compound	symmetry	functional	cell volume per atom [Å^3/atom]
Bi2MgInO6	R3	DFT-r2SCAN	14